Calculated properties

intermetallic La2Ag5PtAl4 in Cmmm by DFT (PBEsol) => aggregate compressional wave velocity VP 4.330 km s⁻¹, speed of sound (shear waves, polycrystal) 2.196 km s⁻¹, ΘD (elastic) 272.5 K